Task: estimate the HSEsol result for CaSiN<sub>2</sub> (calcium silicon nitride) (space group #19).
Answer: total magnetic moment per atom 0.00 Bohr magnetons per atom

Q: What does r2SCANh give for ReAl<sub>15</sub>Ag<sub>16</sub>Te<sub>8</sub>S<sub>24</sub> (space group #1) (treated as non-magnetic)?
A: The average volume per atom is 23.3 Å3/atom.

Task: estimate the r2SCAN result for SrCaU2O8 (space group P21/m).
Answer: compression modulus 150 GPa

Q: What does the study of adsorption in HSE06 (starting from r2SCAN+rVV10's structures) give for a (10-10) slab of ThLi<sub>2</sub>I<sub>6</sub> (space group #150) (slab: large)?
A: The E<sub>ads</sub> of CO (HSE06) is -0.57 eV.